Ba₂CuTaO₆ (Fm3̄m), temperature: 300; Boltzmann equation in r²SCAN+U (remark: without scattering by spins); average lattice thermal conductivity at 300 K (r2SCAN+U): 7.30 W/mK; lattice thermal conductivity along the least conductive direction at 300 K (BTE, r2SCAN+U): 7.30 W/mK; κ_lat anisotropy ratio (max/min) at 300 K from BTE calculations using r2SCAN with a Hubbard U correction: 1.00
Al₂WO₆ (P4₂/mnm), temperature: 300; Boltzmann equation in r²SCAN+U; average lattice thermal conductivity at 300 K (r2SCAN+U): 15.3 W/mK; lattice thermal conductivity along the least conductive direction at 300 K (BTE, r2SCAN+U): 14.38 W/mK; κ_lat anisotropy ratio (max/min) at 300 K from BTE calculations using r2SCAN with a Hubbard U correction: 1.10; mean relative phonon linewidth at 300 K (BTE, r2SCAN+U): 1.30 %; off-diagonal share of the phonon thermal conductivity at 300 K in an r2SCAN+U BTE calculation: 4.00 %